Relaxed structures from a DFT study of interstitial F in a stack of amorphous HfO2 between Ru(0001) electrodes

They can include metastable forms and reference structures, such as a clean host or a free molecule. Learned potentials proposed many of the starting structures, and made any amorphous part.

A periodic cell (FHf43O86Ru75), relaxed in r2SCAN:
205
Lattice="9.7515 0 0 0.3751 9.7442 0 0.8912 0.2495 27.3937" pbc="T T T"
Ru 9.453 0.319 0.028
Ru 2.295 0.957 0.041
Ru 7.561 2.278 0.042
Ru 2.99 3.477 0.006
Ru 5.754 4.165 0.019
Ru 9.069 7.388 0.009
Ru 0.399 2.824 0.114
Ru 8.301 4.797 0.063
Ru 3.818 0.487 2.04
Ru 6.434 1.138 2.027
Ru 4.563 3.095 2.033
Ru 2.691 5.07 1.989
Ru 5.302 5.72 2.005
Ru 7.932 6.341 2.04
Ru 0.816 6.983 2.021
Ru 3.449 7.64 1.999
Ru 6.074 8.296 1.996
Ru 1.571 9.586 2.048
Ru 9.064 1.782 2.121
Ru 1.933 2.439 2.141
Ru 7.196 3.726 2.132
Ru 9.826 4.401 2.112
Ru 8.68 8.932 2.052
Ru 9.428 0.263 4.217
Ru 2.325 0.913 4.206
Ru 4.945 1.567 4.181
Ru 7.558 2.204 4.214
Ru 0.432 2.877 4.22
Ru 3.062 3.57 4.179
Ru 5.676 4.214 4.161
Ru 8.322 4.841 4.2
Ru 1.213 5.497 4.191
Ru 3.815 6.132 4.177
Ru 6.431 6.786 4.182
Ru 9.072 7.435 4.198
Ru 1.938 8.073 4.2
Ru 4.571 8.727 4.181
Ru 7.183 9.371 4.189
Ru 3.797 0.475 6.347
Ru 6.431 1.139 6.347
Ru 1.941 2.44 6.306
Ru 4.564 3.106 6.283
Ru 7.16 3.738 6.306
Ru 9.807 4.405 6.332
Ru 2.679 5.057 6.335
Ru 5.307 5.696 6.344
Ru 7.942 6.321 6.318
Ru 3.435 7.648 6.325
Ru 6.034 8.295 6.342
Ru 9.056 1.782 6.358
Ru 0.807 6.997 6.362
Ru 8.668 8.941 6.38
Ru 1.541 9.593 6.351
Ru 3.106 3.536 8.299
Ru 4.939 1.655 8.364
Ru 7.48 2.259 8.373
Ru 0.515 2.865 8.359
Ru 5.657 4.161 8.358
Ru 8.322 4.713 8.377
Ru 6.478 6.807 8.392
Ru 9.017 7.384 8.399
Ru 1.938 8.113 8.372
Ru 4.505 8.715 8.42
Ru 7.085 9.439 8.419
Ru 9.406 0.223 8.489
Ru 2.29 0.953 8.452
Ru 1.18 5.476 8.452
Ru 3.792 6.114 8.495
O 1.491 2.137 10.14
O 7.622 7.138 10.207
O 8.693 3.589 10.272
O 6.405 0.319 10.46
O 1.153 5.312 10.609
O 3.626 5.896 10.736
O 9.152 0.266 10.785
Hf 2.054 7.29 10.938
Hf 5.575 6.353 11.027
Hf 2.676 3.783 11.122
Hf 8.791 5.578 11.057
Hf 4.425 0.231 11.185
Hf 9.564 2.143 11.342
O 3.953 2.152 11.503
O 6.853 4.93 11.459
Hf 8.07 8.769 11.488
O 9.869 7.405 11.626
O 2.981 9.01 11.657
O 5.807 8.196 11.791
O 1.148 3.271 12.321
O 3.469 4.231 12.885
O 7.886 7.06 12.866
O 8.979 4.888 13.047
O 5.284 6.057 13.106
O 2.169 7.003 13.088
O 4.488 0.311 13.282
O 6.162 3.022 13.309
O 9.132 1.828 13.403
O 7.656 9.486 13.385
Hf 6.939 4.815 13.593
Hf 4.344 2.455 13.676
Hf 9.963 6.63 13.771
Hf 2.807 9.243 13.771
O 2.268 1.507 13.855
Hf 6.18 7.998 13.889
Hf 3.495 5.855 14.293
Hf 0.891 2.924 14.39
O 10.431 8.736 14.372
O 1.514 5.02 14.5
O 4.22 7.891 14.489
Hf 8.455 0.553 14.85
O 6.856 6.391 15.021
O 4.278 4.251 15.223
F 6.852 3.994 15.516
O 4.438 1.667 15.644
O 9.331 3.924 15.68
O 9.572 6.627 15.772
O 6.356 8.729 15.863
O 2.716 9.408 15.863
O 10.014 1.371 15.98
O 2.567 6.719 16.135
O 7.415 1.541 16.232
O 2.017 3.104 16.259
Hf 1.108 8.316 16.524
O 8.819 8.874 16.5
Hf 4.659 9.578 16.513
Hf 1.202 5.066 16.62
Hf 7.441 7.077 16.797
Hf 4.099 3.23 16.939
Hf 8.018 3.399 17.087
O 5.453 6.474 17.611
Hf 1.08 1.913 17.799
O 3.123 4.782 17.824
O 5.918 3.517 17.899
O 7.901 5.358 17.862
Hf 7.525 0.292 17.97
O 5.566 0.678 18.001
O 10.076 3.893 18.124
O 1.029 6.642 18.06
O 3.11 1.731 18.188
O 3.96 8.718 18.161
O 1.092 9.588 18.19
Hf 3.342 6.781 18.321
O 8.534 1.979 18.537
O 7.479 8.135 18.558
Hf 6.054 5.183 19.029
Hf 4.402 0.798 19.66
Hf 9.694 5.482 19.7
O 4.357 6.063 20
O 2.471 7.553 20.015
O 8.686 9.742 20.106
O 7.422 6.127 20.239
Hf 1.071 8.996 20.21
O 10.457 1.555 20.434
O 8.527 3.958 20.449
O 1.634 4.851 20.361
O 9.571 7.416 20.457
O 5.607 8.787 20.456
O 6.216 1.483 20.633
Hf 7.524 8.095 20.7
Hf 8.392 1.992 20.819
O 5.642 4.12 20.762
O 3.245 9.721 20.765
O 3.655 2.464 20.863
Hf 3.322 4.56 21.3
Hf 4.065 7.78 21.343
Hf 7.161 5.029 21.996
Hf 2.061 1.429 22.05
Hf 5.377 2.432 22.235
O 5.952 6.818 22.171
O 1.297 9.254 22.242
O 3.01 6.253 22.412
O 7.354 3.029 22.496
O 8.974 5.693 22.563
O 2.044 3.428 22.685
O 8.925 1.282 22.77
O 7.757 8.563 22.772
O 4.033 1.135 22.97
O 4.689 4.188 23.001
O 4.147 8.331 23.354
Hf 9.484 9.107 23.573
O 6.968 5.31 24.107
Hf 6.204 7.448 24.108
O 1.774 1.268 24.153
O 10.398 7.417 24.192
Hf 2.681 6.907 24.279
Hf 8.026 2.212 24.389
O 6.018 2.341 24.462
O 9.395 3.665 24.522
Hf 9.16 5.787 24.505
Hf 3.606 0.232 24.72
Hf 1.686 3.248 24.666
Hf 5.331 4.275 24.946
O 4.611 6.287 25.048
O 1.671 5.318 25.065
O 8.511 0.407 25.204
O 7.925 7.336 25.232
O 5.725 9.08 25.258
O 3.579 3.394 25.355
O 2.692 8.586 25.386
Ru 5.863 1.87 27.348
Ru 2.004 5.661 27.312
Ru 4.704 6.347 27.282
Ru 7.416 7.018 27.296
Ru 5.497 9.007 27.327
Ru 8.146 9.681 27.32
Ru 2.823 8.368 27.388

A periodic cell (FHf43O86Ru75), relaxed in r2SCAN:
205
Lattice="9.7515 0 0 0.3751 9.7442 0 0.8912 0.2495 27.3937" pbc="T T T"
Ru 9.409 0.207 0.009
Ru 2.273 0.851 0.042
Ru 7.515 2.168 0.033
Ru 5.713 4.054 0.011
Ru 8.26 4.687 0.04
Ru 9.022 7.275 0
Ru 0.355 2.714 0.096
Ru 3.778 0.37 2.032
Ru 6.39 1.028 2.021
Ru 4.519 2.981 2.019
Ru 2.653 4.95 1.976
Ru 5.261 5.597 2.004
Ru 7.889 6.221 2.028
Ru 0.777 6.865 2.004
Ru 3.406 7.523 1.99
Ru 6.031 8.176 1.993
Ru 8.639 8.817 2.04
Ru 1.523 9.472 2.044
Ru 9.017 1.666 2.112
Ru 1.894 2.328 2.118
Ru 7.154 3.611 2.115
Ru 9.781 4.287 2.093
Ru 9.386 0.144 4.189
Ru 2.287 0.785 4.178
Ru 4.892 1.451 4.17
Ru 7.508 2.092 4.197
Ru 0.386 2.767 4.191
Ru 3.025 3.445 4.176
Ru 5.628 4.077 4.16
Ru 8.281 4.708 4.188
Ru 1.171 5.369 4.169
Ru 3.759 6.005 4.169
Ru 6.386 6.662 4.169
Ru 9.03 7.314 4.176
Ru 1.9 7.95 4.176
Ru 4.524 8.602 4.169
Ru 7.137 9.247 4.169
Ru 3.747 0.364 6.345
Ru 6.379 1.012 6.314
Ru 9.006 1.667 6.321
Ru 1.891 2.298 6.254
Ru 4.509 2.978 6.331
Ru 7.115 3.622 6.308
Ru 9.766 4.288 6.335
Ru 5.267 5.568 6.338
Ru 7.91 6.193 6.275
Ru 0.769 6.863 6.316
Ru 3.37 7.507 6.331
Ru 6.011 8.167 6.312
Ru 8.633 8.817 6.341
Ru 1.504 9.464 6.323
Ru 2.634 4.905 6.357
Ru 7.437 2.119 8.334
Ru 0.457 2.755 8.291
Ru 6.429 6.605 8.342
Ru 9.382 0.16 8.436
Ru 2.254 0.803 8.387
Ru 4.933 1.511 8.375
Ru 3.005 3.329 8.373
Ru 5.632 4.045 8.362
Ru 8.275 4.576 8.424
Ru 3.752 5.95 8.43
Ru 8.986 7.305 8.367
Ru 1.823 7.967 8.356
Ru 4.463 8.532 8.386
Ru 7.078 9.312 8.368
Ru 1.15 5.41 8.452
O 1.686 2.445 10.03
O 7.831 7.274 10.173
O 6.319 0.4 10.386
O 4.289 8.214 10.439
O 8.725 3.674 10.478
O 9.202 0.447 10.652
O 1.28 5.523 10.658
O 3.763 5.842 10.758
Hf 5.665 6.548 10.826
Hf 8.956 5.683 10.989
Hf 2.388 7.47 11.015
Hf 2.843 3.96 11.204
Hf 4.459 0.298 11.318
Hf 9.806 2.254 11.31
Hf 8.187 8.962 11.373
O 4.027 2.271 11.611
O 6.974 5.354 11.757
O 6.222 8.171 11.919
O 2.741 9.381 11.897
O 9.658 7.525 11.968
O 1.315 3.398 12.395
O 3.685 4.397 12.961
O 9.167 5.122 12.974
O 2.309 7.015 13.125
O 4.802 0.433 13.281
O 9.356 1.78 13.327
O 7.878 9.466 13.345
O 6.354 3.156 13.65
O 5.542 6.239 13.737
Hf 4.472 2.569 13.764
Hf 7.249 4.896 13.768
Hf 10.04 6.697 13.922
Hf 6.215 8.213 13.94
Hf 2.697 9.419 13.93
O 2.419 1.668 13.998
Hf 0.933 3.026 14.431
Hf 3.639 5.951 14.393
O 7.905 6.987 14.395
O 10.542 8.771 14.497
O 4.236 8.234 14.614
O 1.554 5.064 14.654
Hf 8.539 0.64 14.842
O 8.855 3.876 15.242
O 4.248 4.213 15.316
O 4.5 1.622 15.704
F 6.804 5.174 15.822
O 9.972 1.578 16.011
O 9.747 6.585 16.029
O 6.4 8.563 15.977
O 2.661 9.57 16.056
O 7.375 1.561 16.182
O 2.753 6.792 16.214
O 2.021 3.144 16.33
O 8.916 8.955 16.44
Hf 4.662 9.514 16.536
Hf 7.645 7.03 16.711
Hf 1.174 8.327 16.683
Hf 1.471 5.133 16.756
Hf 4.135 3.163 17.002
Hf 8.033 3.423 17.016
O 5.473 6.514 17.696
O 6.025 3.541 17.773
Hf 7.561 0.276 17.943
Hf 1.073 1.939 17.86
O 3.223 4.79 17.901
O 5.6 0.635 18.012
O 10.027 3.945 17.976
O 8.005 5.371 17.974
O 1.225 6.708 18.173
O 3.95 8.785 18.236
O 3.117 1.775 18.269
O 1.063 9.631 18.256
Hf 3.471 6.814 18.432
O 8.567 1.993 18.473
O 7.694 8.051 18.457
Hf 6.128 5.18 19.025
Hf 4.419 0.758 19.679
Hf 9.631 5.489 19.723
O 4.415 6.025 20.086
O 2.548 7.559 20.116
O 8.687 9.747 20.07
O 1.611 4.806 20.316
O 7.428 6.145 20.288
Hf 1.121 8.975 20.257
O 0.726 1.561 20.433
O 8.552 3.93 20.424
O 5.646 8.713 20.411
O 9.604 7.416 20.492
O 6.219 1.418 20.662
O 5.743 4.042 20.68
Hf 7.569 8.112 20.72
Hf 8.401 1.982 20.827
O 3.302 9.718 20.83
O 3.678 2.462 20.888
Hf 3.266 4.542 21.308
Hf 4.127 7.754 21.429
Hf 7.096 5.011 22.018
Hf 2.087 1.435 22.076
Hf 5.39 2.412 22.24
O 5.954 6.821 22.233
O 1.313 9.269 22.255
O 3.017 6.22 22.446
O 7.377 3.009 22.487
O 8.951 5.639 22.522
O 2.073 3.428 22.712
O 8.917 1.247 22.758
O 7.794 8.545 22.762
O 4.823 4.229 22.938
O 4.039 1.137 23.014
O 4.147 8.311 23.404
Hf 9.511 9.089 23.596
O 7.002 5.303 24.133
O 10.417 7.366 24.105
O 1.768 1.252 24.156
Hf 6.223 7.423 24.17
Hf 2.687 6.868 24.313
Hf 8.039 2.191 24.381
O 6.033 2.319 24.438
O 9.4 3.643 24.491
Hf 9.175 5.754 24.46
Hf 1.681 3.215 24.725
Hf 3.963 9.957 24.754
Hf 5.368 4.247 24.95
O 1.642 5.291 25.07
O 4.627 6.251 25.056
O 8.549 0.395 25.216
O 7.979 7.329 25.237
O 3.597 3.42 25.292
O 5.731 9.069 25.273
O 2.639 8.57 25.382
Ru 5.805 1.76 27.341
Ru 1.967 5.561 27.292
Ru 4.671 6.259 27.275
Ru 7.372 6.909 27.294
Ru 5.458 8.898 27.332
Ru 8.099 9.567 27.326
Ru 3.838 3.617 27.369
Ru 2.781 8.268 27.378

A periodic cell (FHf43O86Ru75), relaxed in r2SCAN:
205
Lattice="9.7515 0 0 0.3751 9.7442 0 0.8912 0.2495 27.3937" pbc="T T T"
Ru 9.405 0.195 0
Ru 2.272 0.84 0.035
Ru 7.516 2.157 0.031
Ru 5.716 4.043 0.011
Ru 8.26 4.674 0.033
Ru 0.354 2.702 0.089
Ru 3.776 0.36 2.025
Ru 6.389 1.016 2.018
Ru 4.517 2.969 2.016
Ru 2.651 4.939 1.971
Ru 5.258 5.586 2
Ru 7.888 6.208 2.023
Ru 0.775 6.854 1.997
Ru 3.404 7.512 1.984
Ru 6.029 8.164 1.988
Ru 8.637 8.806 2.034
Ru 1.521 9.461 2.035
Ru 9.016 1.655 2.106
Ru 1.891 2.317 2.112
Ru 7.154 3.599 2.111
Ru 9.779 4.274 2.086
Ru 9.385 0.133 4.183
Ru 2.284 0.775 4.172
Ru 4.889 1.441 4.165
Ru 7.506 2.082 4.192
Ru 0.384 2.756 4.186
Ru 3.022 3.433 4.171
Ru 5.626 4.065 4.155
Ru 8.28 4.696 4.183
Ru 1.168 5.358 4.162
Ru 3.756 5.994 4.163
Ru 6.384 6.651 4.162
Ru 9.029 7.303 4.168
Ru 1.897 7.94 4.168
Ru 4.521 8.591 4.16
Ru 7.136 9.237 4.162
Ru 3.742 0.356 6.336
Ru 6.376 1.002 6.306
Ru 9.003 1.657 6.318
Ru 1.886 2.288 6.251
Ru 4.504 2.968 6.33
Ru 7.111 3.613 6.304
Ru 9.762 4.278 6.334
Ru 5.26 5.556 6.329
Ru 7.91 6.183 6.263
Ru 0.765 6.852 6.308
Ru 3.365 7.497 6.321
Ru 6.009 8.158 6.301
Ru 8.632 8.807 6.335
Ru 1.5 9.454 6.317
Ru 2.628 4.894 6.352
Ru 7.432 2.108 8.329
Ru 0.453 2.745 8.29
Ru 6.422 6.594 8.317
Ru 1.816 7.958 8.349
Ru 9.381 0.156 8.435
Ru 2.251 0.795 8.378
Ru 4.929 1.496 8.372
Ru 3 3.317 8.375
Ru 5.624 4.039 8.357
Ru 8.271 4.569 8.425
Ru 1.142 5.404 8.448
Ru 3.742 5.943 8.424
Ru 8.981 7.298 8.361
Ru 4.457 8.529 8.37
Ru 7.078 9.302 8.36
O 1.657 2.478 10.046
O 7.833 7.296 10.162
O 6.306 0.428 10.361
O 4.267 8.252 10.423
O 8.702 3.695 10.487
O 9.203 0.477 10.676
O 1.258 5.544 10.669
O 3.743 5.87 10.75
Hf 5.63 6.614 10.77
Hf 8.939 5.699 10.982
Hf 2.377 7.495 11.014
Hf 2.832 3.982 11.211
Hf 4.45 0.331 11.318
Hf 9.786 2.291 11.336
Hf 8.179 8.984 11.368
O 4.021 2.294 11.608
O 6.911 5.374 11.675
O 6.218 8.204 11.904
O 2.747 9.403 11.902
O 9.618 7.524 11.983
O 1.309 3.428 12.408
O 3.686 4.41 12.963
O 9.067 5.116 13.006
O 2.283 7.06 13.123
O 4.852 0.47 13.267
O 7.888 9.493 13.337
O 9.337 1.849 13.376
O 6.371 3.183 13.634
Hf 7.101 4.997 13.659
O 5.482 6.304 13.692
Hf 4.488 2.584 13.768
Hf 10.003 6.691 13.922
Hf 6.197 8.278 13.931
Hf 2.659 9.402 13.938
O 2.448 1.651 13.99
Hf 3.587 5.969 14.413
O 7.842 7.007 14.392
Hf 0.985 3.015 14.452
O 10.51 8.768 14.498
O 1.584 5.089 14.61
O 4.22 8.272 14.617
Hf 8.544 0.654 14.859
O 4.281 4.245 15.309
O 9.249 3.968 15.584
O 4.511 1.654 15.7
F 6.936 5.051 15.778
O 10.027 1.491 16.012
O 9.713 6.619 16.004
O 6.378 8.604 15.972
O 2.65 9.553 16.068
O 7.417 1.63 16.185
O 2.696 6.783 16.213
O 2.047 3.136 16.333
O 8.882 8.961 16.449
Hf 4.643 9.55 16.542
Hf 1.32 5.099 16.727
Hf 7.572 7.027 16.72
Hf 1.138 8.326 16.681
Hf 4.14 3.205 17.003
Hf 8.081 3.438 17.106
O 5.516 6.479 17.609
O 6.021 3.551 17.812
Hf 1.109 1.915 17.854
O 3.189 4.789 17.89
Hf 7.56 0.276 17.955
O 5.611 0.651 18.013
O 8.029 5.38 17.991
O 10.088 3.895 18.114
O 3.146 1.744 18.248
O 1.179 6.671 18.169
O 3.989 8.746 18.232
O 1.071 9.611 18.273
Hf 3.417 6.793 18.399
O 8.572 1.975 18.507
O 7.666 8.054 18.464
Hf 6.131 5.198 19.02
Hf 4.438 0.759 19.681
Hf 9.669 5.469 19.784
O 4.43 6.064 20.038
O 2.53 7.549 20.095
O 8.689 9.735 20.079
O 7.427 6.142 20.296
Hf 1.117 8.974 20.27
O 8.509 3.923 20.419
O 1.648 4.811 20.371
O 5.661 8.734 20.433
O 0.731 1.553 20.457
O 9.606 7.413 20.514
O 6.236 1.437 20.661
O 5.679 4.072 20.694
Hf 7.575 8.1 20.731
Hf 8.406 1.972 20.832
O 3.302 9.709 20.815
O 3.692 2.438 20.892
Hf 3.343 4.535 21.297
Hf 4.125 7.76 21.403
Hf 7.09 5.001 22.014
Hf 2.104 1.43 22.074
O 5.955 6.816 22.227
Hf 5.402 2.391 22.257
O 1.33 9.265 22.27
O 3.058 6.21 22.428
O 7.381 3.003 22.492
O 8.963 5.609 22.495
O 2.117 3.42 22.716
O 8.907 1.225 22.766
O 7.801 8.529 22.778
O 4.057 1.113 23.016
O 4.838 4.21 22.956
O 4.152 8.301 23.394
Hf 9.525 9.075 23.606
O 7.017 5.302 24.125
O 10.43 7.337 24.064
O 1.782 1.248 24.156
Hf 6.239 7.42 24.16
Hf 2.703 6.852 24.292
Hf 8.055 2.181 24.39
Hf 9.188 5.74 24.438
O 6.05 2.307 24.451
O 9.419 3.633 24.477
Hf 1.704 3.213 24.712
Hf 3.96 9.934 24.75
Hf 5.388 4.243 24.961
O 1.656 5.286 25.068
O 4.638 6.243 25.052
O 8.578 0.385 25.231
O 8 7.319 25.232
O 3.615 3.419 25.296
O 5.737 9.057 25.27
O 2.631 8.548 25.37
Ru 5.805 1.748 27.334
Ru 1.968 5.55 27.287
Ru 4.671 6.249 27.27
Ru 7.372 6.896 27.288
Ru 5.457 8.886 27.327
Ru 8.097 9.555 27.324
Ru 3.838 3.606 27.368
Ru 9.91 7.511 27.387
Ru 2.779 8.255 27.37

A periodic cell (Hf43O86Ru75), relaxed in r2SCAN:
204
Lattice="9.7515 0 0 0.3751 9.7442 0 0.8912 0.2495 27.3937" pbc="T T T"
Ru 2.27 0.841 0.012
Ru 7.51 2.162 0.019
Ru 5.711 4.043 0.008
Ru 8.251 4.681 0.008
Ru 0.338 2.703 0.071
Ru 3.762 0.358 2.007
Ru 6.374 1.018 2.014
Ru 4.503 2.965 2.007
Ru 2.642 4.939 1.955
Ru 5.245 5.588 1.99
Ru 7.876 6.205 2.016
Ru 0.763 6.857 1.986
Ru 3.387 7.514 1.965
Ru 6.016 8.163 1.979
Ru 8.627 8.809 2.024
Ru 1.509 9.462 2.018
Ru 9.003 1.653 2.094
Ru 1.881 2.318 2.091
Ru 7.147 3.597 2.113
Ru 9.765 4.275 2.07
Ru 5.612 4.063 4.146
Ru 4.507 8.589 4.149
Ru 9.373 0.132 4.174
Ru 2.269 0.774 4.158
Ru 4.876 1.439 4.154
Ru 7.494 2.08 4.182
Ru 0.371 2.756 4.171
Ru 3.005 3.433 4.158
Ru 8.269 4.698 4.173
Ru 1.154 5.36 4.151
Ru 3.74 5.995 4.152
Ru 6.372 6.651 4.151
Ru 9.015 7.304 4.159
Ru 1.883 7.94 4.156
Ru 7.124 9.237 4.154
Ru 1.87 2.287 6.24
Ru 3.726 0.353 6.324
Ru 6.361 1.001 6.301
Ru 8.989 1.656 6.309
Ru 4.487 2.965 6.311
Ru 7.101 3.611 6.293
Ru 9.748 4.276 6.325
Ru 2.612 4.894 6.337
Ru 5.243 5.556 6.309
Ru 7.897 6.183 6.258
Ru 0.748 6.854 6.305
Ru 3.348 7.497 6.316
Ru 5.995 8.162 6.289
Ru 8.616 8.808 6.331
Ru 1.485 9.452 6.31
Ru 7.418 2.11 8.321
Ru 0.437 2.743 8.284
Ru 5.609 4.033 8.344
Ru 6.392 6.582 8.288
Ru 9.363 0.155 8.429
Ru 2.246 0.791 8.37
Ru 4.9 1.499 8.352
Ru 2.987 3.317 8.363
Ru 8.252 4.581 8.416
Ru 1.128 5.403 8.438
Ru 3.732 5.938 8.412
Ru 8.958 7.296 8.361
Ru 1.806 7.957 8.352
Ru 4.448 8.525 8.368
Ru 7.064 9.304 8.362
O 1.646 2.494 10.046
O 7.85 7.306 10.199
O 6.303 0.375 10.431
O 4.302 8.223 10.435
O 8.698 3.706 10.494
O 9.186 0.455 10.677
O 1.281 5.549 10.671
O 3.775 5.841 10.769
Hf 5.67 6.571 10.758
Hf 8.967 5.713 10.985
Hf 2.407 7.472 11.007
Hf 2.81 3.977 11.21
Hf 4.44 0.32 11.316
Hf 9.772 2.277 11.308
Hf 8.174 8.97 11.399
O 3.988 2.287 11.627
O 6.954 5.369 11.746
O 2.737 9.377 11.902
O 9.633 7.537 12.023
O 6.212 8.125 11.968
O 1.276 3.416 12.409
O 3.622 4.408 12.995
O 9.159 5.151 12.975
O 2.287 7.016 13.153
O 4.751 0.44 13.29
O 9.294 1.823 13.35
O 7.864 9.419 13.398
O 6.303 3.15 13.606
Hf 7.22 4.877 13.703
Hf 4.431 2.582 13.768
O 5.561 6.185 13.907
Hf 10.041 6.707 13.949
Hf 2.693 9.436 13.929
O 2.357 1.7 14.008
Hf 6.188 8.192 13.969
Hf 0.898 3.053 14.439
Hf 3.615 5.956 14.435
O 7.839 6.887 14.526
O 10.534 8.814 14.51
O 4.229 8.241 14.627
O 1.489 5.07 14.726
Hf 8.514 0.649 14.849
O 8.567 3.981 15.199
O 4.286 4.226 15.333
O 4.468 1.636 15.71
O 9.893 1.72 16.013
O 6.445 8.666 15.969
O 9.777 6.659 16.067
O 2.668 9.637 16.057
O 7.341 1.54 16.201
O 2.764 6.818 16.197
O 2.032 3.18 16.346
O 8.959 9.011 16.497
Hf 4.671 9.537 16.542
Hf 7.726 7.157 16.71
Hf 1.218 8.372 16.716
Hf 1.437 5.184 16.851
Hf 4.111 3.177 17.01
Hf 8.055 3.372 17.031
O 7.794 5.36 17.594
O 5.441 6.559 17.574
O 6.019 3.537 17.733
Hf 1.073 1.984 17.865
O 9.962 3.934 17.911
O 3.229 4.831 17.922
Hf 7.537 0.303 17.975
O 5.578 0.675 18.023
O 1.321 6.84 18.174
O 3.105 1.833 18.321
O 3.942 8.83 18.252
O 1.112 9.688 18.288
Hf 3.461 6.867 18.436
O 8.59 1.953 18.506
O 7.68 8.079 18.494
Hf 6.135 5.241 18.894
Hf 4.419 0.788 19.693
O 4.479 6.115 20.039
O 8.695 9.736 20.091
O 7.463 6.13 20.206
O 2.536 7.556 20.178
O 8.455 3.9 20.337
Hf 1.147 9.022 20.291
O 1.757 4.709 20.363
Hf 9.734 5.458 20.418
O 5.658 8.761 20.43
O 0.731 1.591 20.512
O 5.662 4.097 20.598
O 6.25 1.43 20.68
O 9.621 7.48 20.651
Hf 7.559 8.097 20.727
Hf 8.403 1.951 20.845
O 3.302 9.734 20.827
O 3.757 2.42 20.951
Hf 3.492 4.523 21.288
Hf 4.143 7.778 21.428
Hf 7.014 4.964 21.937
Hf 2.142 1.461 22.108
O 6.006 6.834 22.181
Hf 5.451 2.322 22.32
O 1.363 9.308 22.295
O 9.055 5.464 22.35
O 3.134 6.167 22.43
O 7.423 3.009 22.475
O 2.218 3.436 22.746
O 8.838 1.147 22.77
O 7.817 8.488 22.792
O 4.992 4.212 22.907
O 4.091 1.079 23.07
O 4.169 8.272 23.408
Hf 9.565 9.025 23.618
O 10.464 7.226 23.874
O 7.111 5.335 24.045
Hf 6.321 7.444 24.139
O 1.808 1.263 24.169
Hf 2.755 6.805 24.296
Hf 8.128 2.155 24.414
O 9.489 3.613 24.386
Hf 9.242 5.707 24.444
O 6.123 2.308 24.454
Hf 1.772 3.214 24.757
Hf 3.932 9.881 24.784
Hf 5.495 4.268 24.976
O 4.709 6.236 25.02
O 1.651 5.289 25.086
O 8.1 7.329 25.203
O 8.683 0.352 25.251
O 3.692 3.517 25.253
O 2.541 8.518 25.32
O 5.761 9.051 25.251
Ru 5.79 1.743 27.324
Ru 3.841 3.611 27.342
Ru 1.961 5.555 27.282
Ru 4.669 6.256 27.254
Ru 7.359 6.893 27.279
Ru 2.758 8.25 27.345
Ru 5.451 8.882 27.311
Ru 8.089 9.554 27.325
Ru 10.274 0.442 27.373
Ru 9.891 7.506 27.381
